Calculated properties

ScAlO3 (Cm, no. 8); MACE-MPA-0 (machine-learned potential) (remark: without LO-TO splitting); highest optical phonon frequency at Γ: 709 cm-1
HfZr2MoF12 (R-3m, no. 166); PBE; density of states within about 0.4 eV of the Fermi energy: 0.592 states/eV per atom
Sn3Ge7C2 (Cm, no. 8); optB86b-vdW (remark: doubtful); density of states within about 0.4 eV of the Fermi energy: 0.185 states/eV per atom
anti-Ruddlesden-Popper Ba4Sb2O; PBEsol; elastic modulus C33: 65.08 GPa; elastic modulus C44: 17.98 GPa